I-42m Cu2CdGeTe4(001) on R-3m LaCuO2(01-12)
functional: r2SCAN+rVV10
interfacial work of separation: 0.67 J/m2
shortest interfacial contact distance: 1.97 angstrom
potential step due to the interface dipole: 1.13 eV

HfC(001) (rock salt structure)/TiN(001) interface
functional: r2SCAN+rVV10
interfacial work of separation: 1.44 J/m2
adhesion work (no more than twice the surface energy of the metal): 1.44 J/m2
wetting angle: 101 degrees
interfacial distance: 2.51 angstrom

Se(10-10) deposited on AgGaS2(110)
functional: r2SCAN+rVV10
interfacial work of separation: 0.24 J/m2
shortest interfacial contact distance: 2.75 angstrom
potential step due to the interface dipole: -0.75 eV

Fm-3m PtIn2(110) on F-43m YPtSb(110)
functional: r2SCAN+rVV10
remark: this method failed a lab check: work of separation
interfacial work of separation: 2.30 J/m2